tetragonal TiZn2Al [P4/mmm, #123]; hybrid DFT (HSE06); θ_D^el 492.0 K
trigonal SrPbSeO6 [P312, #149]; PET-OMat-S (machine-learned potential) (remark: without LO-TO splitting); highest-frequency Γ mode without LO–TO splitting 622 cm⁻¹
BaLaAu2Sn2 [P-3m1]; v2-sregTM; D(E) averaged from about 0.2 eV below to about 0.2 eV above E_F 0.423 states/eV per atom
Cr3Si [Pm-3n], -1% biaxial strain in the (111) plane; hybrid DFT (HSE06) (remark: without LO-TO splitting); highest-frequency Γ mode without LO–TO splitting 452 cm⁻¹